compound	symmetry	system	functional	lattice constant c [angstrom]	density ρ [g/cm3]	average nearest-neighbor distance ⟨d_NN⟩ [angstrom]	shortest bond length from Tl to its first coordination sphere [angstrom]	largest Tl–ligand distance in the first coordination shell [angstrom]	strain along the (110) plane normal [%]
Tl2Te5	I4/m	-0.8% biaxial strain in the (110) plane	DFT (PBEsol)	7.324	7.540	2.908	2.890	2.894	0.337